Compound  Theory  Remark  Energy change on exchange with a surface atom [eV]
lone Mo adatom on the Ag-alloyed Ta(110) surface, with Ag in 25% of top-layer sites  r²SCAN+rVV10  the added element's arrangement is assumed  -2.465
single copper adatom on a pseudomorphic nickel monolayer on copper (100)  GGA-PBEsol  the added element's arrangement is assumed  0.003
a single W adatom on Mo(110) with Ni in a quarter of its top layer  r²SCAN+rVV10  the added element's arrangement is assumed  -1.406
single Ru adatom on the W(211) surface  GGA-PBEsol  -  0.685
a single Ru adatom on Co(0001) with Ag in a quarter of its top layer  RPBE  the added element's arrangement is assumed  -1.435